{"formula": "Ti-Mo compound TiMo", "sg": "C2/m, no. 12", "xc": "r²SCAN", "Debye temperature from elastic constants [K]": 320.8}
{"formula": "ordered AlP0.25As0.25Sb0.5", "sg": "Amm2, no. 38", "case": "at 1 GPa", "xc": "PBEsol", "Debye temperature from elastic constants [K]": 341.7}
{"formula": "NaTlIn2Cl4", "sg": "P2/m", "xc": "PBEsol", "Debye temperature from elastic constants [K]": 143.4}
{"formula": "silver uranium fluoride (Ag2UF6)", "sg": "P-62m, no. 189", "xc": "PBEsol+U", "Debye temperature from elastic constants [K]": 168.6}
{"formula": "Co2PtAl4", "sg": "Imm2", "xc": "r²SCAN", "Debye temperature from elastic constants [K]": 423.9}
{"formula": "ordered Al0.5In0.5P0.5Sb0.5", "sg": "Pm, no. 6", "xc": "MACE-MPA-0 (machine-learned potential)", "Debye temperature from elastic constants [K]": 261.6}
{"formula": "hafnium zirconium oxide (Hf2ZrO)", "sg": "Cc, no. 9", "xc": "r²SCAN", "Debye temperature from elastic constants [K]": 340.3}
{"formula": "niobium ruthenium germanide (NbRuGe)", "sg": "P-6m2, no. 187", "xc": "WC", "Debye temperature from elastic constants [K]": 410.9}